Computed values

formula & space group & case & theory & remark & result \\
\hline
CCN/γ-TiAl(110) (Al-terminated) & - & - & rev-vdW-DF2 & - & shortest bond from adsorbate C to surface Al 2.09 Å; shortest bond from adsorbate C to surface Ti 2.14 Å; shortest bond from adsorbate N to surface Al 1.98 Å; shortest bond from adsorbate N to surface Ti 2.08 Å; C-C bond length within the adsorbate 1.43 Å; C-N bond length within the adsorbate 1.41 Å \\
gaseous Mo(SiHCl2)Cl4 & - & - & ωB97X-D3(BJ) & - & dipole moment 2.01 D \\
bare Ru(0001) & - & reaction Hf(OtBu)4 → C16H35HfO4* + H* (by C-H scission; Hf(OtBu)4 = tetrakis(tert-butoxo)hafnium) at a full inhibitor layer of trimethoxy(propyl)silane (bound by Si(nPr)(OMe)3 → SiC6H15O3* + ½ H2; 1.9 per nm²), 1.57 nm² cell & rev-vdW-DF2//r2SCAN+rVV10 & not checked against measurements; the inhibitors move aside, over an unknown barrier & reaction energy (from the separated reactants to the adsorbed products) 0.15 eV \\
amorphous-phase Al₂O₃ & - & reaction Al-O + HBr → Al-Br + H-O of one molecule with one Al-O bond, search over bonds of this kind, lowest result & PBE0-D3(BJ) on r2SCAN+rVV10 geometries & the same calculation in r2SCAN+rVV10 missed its lab check on reaction energies; a learned potential made the glass; the search is unsure in glasses with a metal; the attacked bond doesn't fully break & reaction energy (from the free gas and the empty glass, negative if favourable) -0.59 eV \\
splitting of chemisorbed Co(CH₂CHCH₂) into a cobalt adatom and adsorbed CH₂CHCH₂ on Co(0001) & - & - & rev-vdW-DF2 & this method puts whole depositions too far uphill & reaction energy (each species adsorbed separately) -0.21 eV \\
gaseous W(PF3)3 & - & name: tris(trifluorophosphine)tungsten & ωB97X-D3(BJ) & - & W-P distance (center to ligand) 2.198 Å; P-W-P angle 88 degrees \\
cubic Sc₂O₃ & - & - & r2SCAN+rVV10//rev-vdW-DF2 & not checked against measurements; counts from a magnetic state of an element, which rev-vdW-DF2 finds nonmagnetic & harmonic free energy of formation at 200 °C (from solid Sc and O2 gas at 1 bar) -3.628 eV/atom; harmonic free energy of formation at 300 °C (from solid Sc and O2 gas at 1 bar) -3.569 eV/atom; harmonic free energy of formation at 400 °C (from solid Sc and O2 gas at 1 bar) -3.511 eV/atom \\
low-density amorphous InGaZnO₄ (4.75 g/cm³) & - & Zn atom (bonded to 4 O; 3.89 Å from the defect) at interstitial H (charge +1; as a hydroxyl; nearest metals Zn at 2.4 Å, Ga at 2.5 Å, Ga at 2.6 Å, In at 2.8 Å and In at 3.0 Å) & LAK on r2SCAN geometries & such values missed their lab check; a learned potential made the glass; includes a lasting rearrangement of the glass & quadrupole coupling C_Q of ⁶⁷Zn -26.6 MHz \\
one Ga atom on suspended single-layer 1H-WS₂ with two vertically aligned S vacancies, one per face & - & - & r2SCAN+rVV10 & not checked against measurements & barrier to pass through the sheet from where it lands 3.59 eV \\
adsorbed I atom on the Si-terminated IrSi(011) surface (axes b < a < c) & - & - & detailed balance with unit sticking on r2SCAN+rVV10//rev-vdW-DF2 & the same calculation in rev-vdW-DF2 missed its lab check on binding energies & log10 of the desorption rate constant in s⁻¹ (200 °C) -14.1; log10 of the desorption rate constant in s⁻¹ (300 °C) -9.2; log10 of the desorption rate constant in s⁻¹ (400 °C) -5.8 \\
gaseous Hf(MeCp)2(OMe) & - & name: methoxobis(methylcyclopentadienyl)hafnium & binary-encounter-Bethe (BEB) theory on Hartree-Fock orbitals with an ωB97M-V threshold & not checked against measurements; Hartree-Fock's electronic state may differ from DFT's & peak total electron-impact ionization cross section 36.0 Å²; electron energy at the peak of the ionization cross section 73 eV \\
isolated neutral Li–Au atom pair & - & lowest state found, impact parameter b = 0, vs. Ecm & scalar-relativistic r2SCAN & not checked against measurements & distance of closest approach (at 1 eV) 1.521 Å; distance of closest approach (at 3 eV) 1.426 Å; distance of closest approach (at 10 eV) 1.238 Å; distance of closest approach (at 30 eV) 1.014 Å; distance of closest approach (at 100 eV) 0.757 Å; distance of closest approach (at 300 eV) 0.545 Å \\
Rh(CH₂CHCH₂)(CO)/Rh(111) & - & - & rev-vdW-DF2 & - & net Bader charge on the adsorbate 0.02 e; work function change on adsorption (one adsorbate per 1.01 nm²) -0.62 eV; highest harmonic wavenumber of the adsorbate 3121 cm-1 \\
SiO₂(101) (α-cristobalite, 4.9 single silanols/nm²) & - & band of the Si-O stretch of O bonded to Hf and Si (mixed with the Hf-O stretch of O bonded to Hf and Si; one mode per cell) at the reacting site after the step Hf-O-H* + HfCl4 → Hf-O-HfCl3* + HCl (earlier: HfCl4 binds at O-H and loses Cl as HCl, then H2O replaces the grafted group's Cl with OH, releasing HCl (three times)), 1.6 nm² surface cell & r2SCAN+rVV10 & not checked against measurements; the product may have lower forms & infrared intensity (per cell, field normal to the surface) 260 km/mol \\
anatase TiO₂ & - & Ru at an interstitial site & DD-RSH-CAM & - & distance from the Ru atom to its nearest neighbour, O (charge +6) 1.81 Å; distance from the Ru atom to its nearest neighbour, O (charge +3) 1.94 Å; distance from the Ru atom to its nearest neighbour, O (charge +2) 2.00 Å; distance from the Ru atom to its nearest neighbour, O (charge 0) 2.07 Å \\
AlAs & F4̄3m & S on As's site at the intrinsic stacking fault on (111), q = +1 & HSE06 on r2SCAN geometries & not checked against measurements & segregation energy (on the site nearest the fault plane, negative if bound, from the side of the polar fault on which the guest's energy is lower) 0.027 eV; segregation energy (on the lowest site near the fault, negative if bound, from the side of the polar fault on which the guest's energy is lower) 0.002 eV \\